r2SCAN+rVV10 predicts that the reaction O-TaCl2(OH)2* + H2O → O-TaCl(OH)3* + HCl (co-reactant's ligand exchange; following O-H* + TaCl5 → O-TaCl4* + HCl and then O-TaCl4* + H2O → O-TaCl3(OH)* + HCl and then O-TaCl3(OH)* + H2O → O-TaCl2(OH)2* + HCl; the grafted Ta is bonded to one O and one OH of the surface) on (101)-oriented alpha-cristobalite SiO2 with a silanol number of 4.9 OH/nm2 (all single silanols) (cell area 1.63 nm²) has a length of the new Ta-O bond in the product of 1.91 Å.